At the r2SCAN meta-GGA level, the Zn2Au3Ag (010) surface (Cmmm) (Au termination above Zn) shows a surface energy σ of 0.96 J/m2.
According to r2SCAN meta-GGA, the Ga6Fe6Y (011) surface (Immm) (2 Fe termination above 2 Ga and, on the other side, 2 Ga termination above Fe) has a surface energy averaged over both terminations of 1.85 J/m2 and a mean surface stress (fxx + fyy)/2 (tension positive) of 1.3 N/m.
At the r2SCAN meta-GGA level, the Al2AuTi3 (001) surface (Cmmm) (3 Ti termination above AuAl2 and, on the other side, AuAl2 termination above 3 Ti) shows a surface energy averaged over both terminations of 2.19 J/m2 and a mean surface stress (fxx + fyy)/2 (tension positive) of 1.0 N/m.
At the HSE06 hybrid DFT level, the oxygen vacancy (V_O) in HfSrSi3O9 (P-6c2) (Wyck. 6k, x/a = 0.42, y/b = 0.29, z/c = 0.25) (remark: further charges may be stable) shows a transition level (2+/0) above Ev of 2.65 eV and a transition level (2+/0) below Ec of 3.90 eV.
According to r²SCAN+rVV10, the (001) surface of Ag2CdSiTe2Se2 (C2) (ending in half a plane of Cd over Te) has a surface energy averaged over both terminations of 0.43 J/m2 and a mean surface stress (fxx + fyy)/2 (tension positive) of 0.2 N/m.
At the HSE06 hybrid DFT level, the C16H10AgClN2O4 (010) surface (Pc) (O termination above 2 H (out of C2H2N2), 2 C (out of C2H), ClO (out of C2H2ClO), C2H2O2, C2H2 (out of C2H2ClO), H (out of C2H), H, AgC2, 2 C, C2N2 (out of C2H2N2) and CH2, from the bulk band edges) shows an E_vac − E_CBM of 4.79 eV.
At the r2SCAN meta-GGA level, the PdEu2H4 (010) surface (Pnma) (H termination above Eu2PdH2, from the bulk band edges) shows an ionization potential of 2.70 eV.
According to HSE06 hybrid DFT, a complex of a substitutional tin atom and a substitutional boron atom (Sn_Si–B_Si) in Si has a binding energy of the complex for Fermi energy at the valence band edge (positive = bound) of 0.18 eV, a binding energy of the complex for Fermi energy at mid-gap (positive = bound) of 0.18 eV, a binding energy of the complex for Fermi energy at the conduction band edge (positive = bound) of 0.18 eV and a binding energy of the complex for neutral defects (positive = bound) of 0.18 eV.